Calculated properties

Task: estimate the r²SCAN result for Mo5 N9 Ta1 in Cm.
Answer: formation enthalpy -0.7 eV/atom